First-principles data

## Hf1 O8 Si3 [Immm]
rev-vdW-DF2 results
remark: doubtful: it includes the strain energy of another functional's geometry
alloy formation enthalpy from the P42/mnm parent compounds SiO2 and HfO2: 158.5 meV/atom